Calculated properties

Task: estimate the AM05 result for Rb2H2SeO2Cl4 (Cmc21).
Answer: computed maximum gap around the Fermi energy 2.864 eV and computed E_LUMO − E_HOMO 2.864 eV

Q: What does hybrid DFT (HSE06) give for Mg_Zn in orthorhombic zinc silicon nitride (Pna21) (1 out of 8)?
A: The computed maximum gap around the Fermi energy is 4.843 eV and the computed E_LUMO − E_HOMO is 4.843 eV.

Q: What does mBJ give for a neutral Ag-on-Al antisite in LiAgAl2Se4 (I-42m) (40-atom cell)?
A: The computed maximum gap around the Fermi energy is 2.466 eV and the computed E_LUMO − E_HOMO is 0.000 eV.

Q: What does HSE06+D3(BJ) give for HfTiSnS6 (P3m1)?
A: The computed maximum gap around the Fermi energy is 1.086 eV and the computed E_LUMO − E_HOMO is 1.086 eV.

Q: What does DD-r2SCANH give for Ir_Sc in thortveitite-type scandium pyrosilicate (1 out of 6)?
A: The computed maximum gap around the Fermi energy is 5.718 eV and the computed E_LUMO − E_HOMO is 5.718 eV.

Task: estimate the hybrid DFT (HSE06) result for Ag4In2B2PSe7 (P1) (pair in the middle configuration).
Answer: computed maximum gap around the Fermi energy 0.907 eV and computed E_LUMO − E_HOMO 0.231 eV

Q: What does DFT (r2SCAN) give for HfAsO4F (C2/m)?
A: The computed maximum gap around the Fermi energy is 5.502 eV and the computed E_LUMO − E_HOMO is 5.502 eV.

Task: estimate the hybrid DFT (HSE06) result for Ba_K (8-fold site) in K2P3 (Fddd) (1 out of 16).
Answer: computed maximum gap around the Fermi energy 1.292 eV and computed E_LUMO − E_HOMO 0.000 eV